Crystal  Space group  Case  Theory  Remark  Dipolar hyperfine constant T for ⁴⁷Ti (A∥ = a_iso + 2T) [MHz]
wurtzite AlN  P63mc  Be on Al's site next to Ti on Al's site, charge -1, spin 1/2, about Cs symmetry, nucleus: Ti with 5 N at 1.91 to 2.74 Å, part of the defect and with the most spin  DD-PBE0 on HSE06 geometries  transition-metal guests' couplings missed their lab check; the orbital term is left out, and may be large  15.9
monoclinic HfO2  P21/c  Lu on Hf's site next to Ti on Hf's site, charge +1, spin 1, about C1 symmetry, nucleus: Ti with 7 O at 1.82 to 2.22 Å, part of the defect, 2.08 Å from the atom with the most spin  DD-PBE0 on HSE06 geometries  transition-metal guests' couplings missed their lab check; the orbital term is left out, and may be large  -0.12